- asymmetric 33.6° grain boundary (-2 -13 5)/(-3 -3 2) (Σ33) in fcc Ag: r2SCAN interfacial excess volume per unit area 0.36 Å